First-principles data

clean Ru(0001) surface, reaction Hf(NMe2)4 → C8H23HfN4* + H* (by C-H scission; Hf(NMe2)4 = tetrakis(dimethylamido)hafnium) at a full inhibitor layer of hexanethiol (bound by HexSH → C6H13S* + ½ H2; 5.7 per nm²), less one molecule per cell,, 1.57 nm² slab cell, gas phase at 10 Pa
functional: transition-state theory on r2SCAN+rVV10
remark: not checked against measurements; from a constrained structure, not a true saddle; the final products' energy is unknown; with estimated vibrations
log10 of the net rate per site in s⁻¹, ignoring competing reactions (150 °C): -41.6
log10 of the net rate per site in s⁻¹, ignoring competing reactions (250 °C): -34.9
log10 of the net rate per site in s⁻¹, ignoring competing reactions (350 °C): -30.4

amorphous Al2O3 with 7.2 OH per nm², reaction [C5H7O2]* + Mo(NtBu)2(NMe2)2 → NMe2* + [C5H7O2]Mo(NtBu)2(NMe2)* (Mo(NtBu)2(NMe2)2 = bis(tert-butylimido)bis(dimethylamido)molybdenum) at a full inhibitor layer of acetylacetone (enol) (bound by Hacac + OH* → C5H7O2* + H2O; 3.6 per nm²), less one molecule per cell,, 1.11 nm² cell, gas at 10 Pa
functional: transition-state theory on ωB97M-V//r2SCAN+rVV10
remark: not checked against measurements; a lower path may exist; crowded by its periodic images; one patch of a glass that a learned potential made; the product can fall back, so it assumes a further step that takes 1 s; the slab has a lower form; with estimated vibrations
log10 of the net rate per site in s⁻¹, ignoring competing reactions (150 °C): -27.1
log10 of the net rate per site in s⁻¹, ignoring competing reactions (250 °C): -25.8
log10 of the net rate per site in s⁻¹, ignoring competing reactions (350 °C): -25.0

amorphous SiO2 with 4.1 OH per nm², reaction [C6H4N3]* + MoO2Cl2 → Cl* + [C6H4N3]MoO2Cl at a full inhibitor layer of benzotriazole (bound by benzotriazole + OH* → C6H4N3* + H2O; 2.1 per nm²), less one molecule per cell,, 1.45 nm² cell, gas at 10 Pa
functional: transition-state theory on rev-vdW-DF2//r2SCAN+rVV10
remark: not checked against measurements; an unconfirmed saddle; one patch of a glass that a learned potential made; the reference layer relaxed to a lower form; the separated products may be too high; the slab has a lower form; with estimated vibrations
log10 of the net rate per site in s⁻¹, ignoring competing reactions (250 °C): -8.6
log10 of the net rate per site in s⁻¹, ignoring competing reactions (400 °C): -6.8
log10 of the net rate per site in s⁻¹, ignoring competing reactions (550 °C): -5.6

clean Mo(110) surface, reaction [C4H9S]* + Mo(PhEt)2 → [C4H9S]Mo(PhEt)* + PhEt (Mo(PhEt)2 = bis(ethylbenzene)molybdenum) at a full inhibitor layer of butanethiol (bound by BuSH → C4H9S* + ½ H2; 5.9 per nm²), 1.54 nm² slab cell, gas phase at 10 Pa
functional: transition-state theory on r2SCAN+rVV10
remark: not checked against measurements; a structure isn't fully relaxed; from a constrained structure, not a true saddle; its electronic state is in doubt; the final products' energy is unknown; with estimated vibrations
log10 of the net rate per site in s⁻¹, ignoring competing reactions (150 °C): -91.6
log10 of the net rate per site in s⁻¹, ignoring competing reactions (250 °C): -74.5
log10 of the net rate per site in s⁻¹, ignoring competing reactions (350 °C): -62.9

bare W(110), reaction Ru(EtCp)2 → Ru(EtCp)* + EtCp* (Ru(EtCp)2 = bis(ethylcyclopentadienyl)ruthenium) at a full inhibitor layer of bis(dimethylamino)dimethylsilane (bound by SiMe2(NMe2)2 → SiC4H12N* + C2H6N*; 1.3 per nm²), 1.48 nm² cell, gas at 10 Pa
functional: transition-state theory on optB88-vdW//r2SCAN+rVV10
remark: not checked against measurements; from a constrained structure, not a true saddle; the inhibitors move aside, over an unknown barrier; with estimated vibrations
log10 of the net rate per site in s⁻¹, ignoring competing reactions (150 °C): -21.1
log10 of the net rate per site in s⁻¹, ignoring competing reactions (250 °C): -17.5
log10 of the net rate per site in s⁻¹, ignoring competing reactions (350 °C): -16.0

amorphous HfO2 surface bearing 6.7 OH groups per nm², reaction [C5H7O2]* + MoCl5 → Cl* + [C5H7O2]MoCl4* at a full inhibitor layer of acetylacetone (enol) (bound by Hacac + OH* → C5H7O2* + H2O; 3.3 per nm²), less one molecule per cell,, 1.19 nm² slab cell, gas phase at 10 Pa
functional: transition-state theory on optB88-vdW//r2SCAN+rVV10
remark: not checked against measurements; its electronic state is in doubt; one patch of a glass that a learned potential made; the product can fall back, so it assumes a further step that takes 1 s; with estimated vibrations
log10 of the net rate per site in s⁻¹, ignoring competing reactions (250 °C): -11.3
log10 of the net rate per site in s⁻¹, ignoring competing reactions (400 °C): -11.9
log10 of the net rate per site in s⁻¹, ignoring competing reactions (550 °C): -12.2

amorphous Si3N4 with 4.3 NH2 and 4.3 NH per nm², reaction N-H* + Hf(NMe2)4 → N-Hf(NMe2)3* + HNMe2 (Hf(NMe2)4 = tetrakis(dimethylamido)hafnium) at a full inhibitor layer of 1,2,4-triazole (bound by triazole + NH2* → C2H2N3* + NH3; 3.4 per nm²), 1.16 nm² cell, gas at 10 Pa
functional: transition-state theory on r2SCAN+rVV10
remark: not checked against measurements; its edge-sharing tetrahedra may be unusually reactive; no saddle was found; one patch of a glass that a learned potential made; the products lie above the transition state; the slab has a lower form; with estimated vibrations
log10 of the net rate per site in s⁻¹, ignoring competing reactions (150 °C): -8.2
log10 of the net rate per site in s⁻¹, ignoring competing reactions (250 °C): -7.9
log10 of the net rate per site in s⁻¹, ignoring competing reactions (350 °C): -7.6

bare TiN(100), reaction SiH3(NSi2H6) → SiH2(NSi2H6)* + H*, 1.16 nm² cell, gas at 10 Pa
functional: transition-state theory on rev-vdW-DF2//r2SCAN+rVV10
remark: this method missed its lab check on sticking probabilities; assumes that the H is carried off; with estimated vibrations
log10 of the net rate per site in s⁻¹, ignoring competing reactions (150 °C): 2.1
log10 of the net rate per site in s⁻¹, ignoring competing reactions (250 °C): 2.3
log10 of the net rate per site in s⁻¹, ignoring competing reactions (350 °C): 1.5
log10 of the net rate per site in s⁻¹, ignoring competing reactions (450 °C): 1.0